Q: What does DFT (PBEsol) give for PbNi2O3 (Cmmm) (remark: doubtful)?
A: The mean atomic volume is 13.3 Å³/atom.

Task: estimate the r2SCAN+D3(BJ) result for AlGa3O6 (R3).
Answer: average electron effective mass 0.28 m0

Q: What does PET-OMAD-S (machine-learned potential) give for Y2CH2 (I-4m2) (remark: doubtful: the cell is unstable against strain in DFT)?
A: The single-crystal elastic constant C11 is 70.70 GPa, the single-crystal elastic constant C12 is 23.12 GPa, the single-crystal elastic constant C13 is 35.18 GPa, the single-crystal elastic constant C33 is 93.26 GPa and the single-crystal elastic constant C44 is -6.10 GPa.

In the lab, unstrained FeNi3 (Cu3Au type, Pm-3m) shows an ordered moment of 2.97 μB (for Fe, ordered, neutron diffraction).
Q: What does r2SCAN meta-GGA give for L12 FeNi3 (Pm-3m) (+0.5% uniaxial strain along [001])?
A: The Fermi-level density of states is 0.624 states/eV per atom, the spin polarisation near the Fermi level is -58.67 %, the largest local magnetic moment (spin contribution) is 3.187 μB, the E(ε) − E(0) is 0.126 meV atom⁻¹ and the applied uniaxial stress (σ > 0 for tension) is 0.823 GPa.

Task: estimate the DFT (PBEsol) result for FeCo6 (R-3m).
Answer: calculated band gap 0.00 eV

Q: What does DFT (PBE) give for GeSi7C8 (P3m1)?
A: The single-crystal elastic constant C13 is 49.46 GPa, the single-crystal elastic constant C33 is 521.6 GPa, the single-crystal elastic constant C44 is 152.7 GPa, the VRH Poisson's ratio is 0.163, the Vickers hardness (empirical model) is 27.26 GPa and the polycrystalline longitudinal sound velocity is 11.25 km/s.

Task: estimate the PBE+D3(BJ) result for NbW2MoSe8 (Pmm2) (-2.25% (010) biaxial strain, out-of-plane dimension fixed).
Answer: E(ε) − E(0) 15.54 meV atom⁻¹ and average of the two in-plane principal stresses (tension taken as positive) -5.625 GPa

Q: What does MACE-MPA-0 (machine-learned potential) give for KScTi2O6 (I-42m)?
A: The lowest zone-center optical phonon frequency (negative if imaginary) is -219.3 cm-1.

Q: What does DFT (PBE) give for Ti2SiGe (C2/m) (+2.4% (001) biaxial strain)?
A: The mean atomic volume is 15.8 Å³/atom.

Task: estimate the r2SCAN meta-GGA result for La3FeAl2O9 (P4/mmm).
Answer: N(E) within ~0.4 eV of EF 0.169 states/eV per atom and spin polarisation near the Fermi level -55.24 %

Q: What does PBE+D3(BJ) give for Se (P3121)?
A: The average electron effective mass is 0.10 m0.

Q: What does LDA+U give for Cu2InAlO4 (Imm2) (+1% (100) biaxial strain, out-of-plane dimension fixed)?
A: The calculated band gap is 0.93 eV.

Q: What does DFT (PBE) give for YAl3N4 (Cmmm) (+3% (001) biaxial strain)?
A: The unit-cell parameter a is 6.325 Å, the lattice constant b is 8.828 Å, the c lattice constant is 3.043 Å, the ρ is 4.415 g/cm³, the nearest-neighbor distance averaged over all atoms is 2.141 Å and the shortest Al–neighbor distance in the first coordination shell is 2.079 Å.

Q: What does PBEsol+U give for Mg3FeF8 (Cmmm)?
A: The magnetization M is 0.33 Bohr magnetons per atom.

Task: estimate the PBE+D3(BJ) result for NbSeTe (P3m1) (-1.2% (0001) biaxial strain).
Answer: mean atomic volume 22.6 Å³/atom

Task: estimate the DFT (PBE) result for Ta2CSi (Pmmn) (at p = 12 GPa).
Answer: N(E) within ~0.2 eV of EF 0.515 states/eV per atom

Task: estimate the DFT (PBEsol) result for Na2CuP (Cmcm) (uniaxial strain ε = -1.2% along [100]).
Answer: average electron effective mass 0.24 m0

Task: estimate the SevenNet-0 (machine-learned potential) result for theta-TaN (+0.5% (0001) biaxial strain).
Answer: E(ε) − E(0) 0.965 meV atom⁻¹ and average of the two in-plane principal stresses (tension taken as positive) 2.807 GPa

Task: estimate the DFT (PBEsol) result for Ti4CP (I-4m2).
Answer: formation energy from the elements -0.53 eV atom⁻¹

Task: estimate the DFT (PBEsol) result for ZnAl4 (Ccce).
Answer: lowest zone-center optical phonon frequency (negative if imaginary) -36.64 cm-1

Task: estimate the r2SCAN meta-GGA result for NbSTe (P-6m2).
Answer: N(E) within ~0.2 eV of EF 1.144 states/eV per atom

Q: What does DFT (PBE) give for Mg3HgS2Se2 (Pmm2) (remark: doubtful)?
A: The reciprocal of the direction-averaged inverse hole effective mass is 0.807 m0.

In experiments on GaP0.5As0.5 (alloy, F-43m), the smallest direct gap is 2.04 eV (polycrystal, 1e+17 carriers per cm³, 300 K, electroreflectance).
Task: estimate the HSE06@PBE result for Ga2PAs (Pmn21) (uniaxial strain ε = +2.4% along [010]).
Answer: calculated lowest direct bandgap 1.791 eV

In the lab, TiO2 (anatase, I41/amd) shows a hole mass of 0.8 m_e (298 K).
Task: estimate the AM05 result for fluorite TiO2.
Answer: reciprocal of the direction-averaged inverse hole effective mass 0.572 m0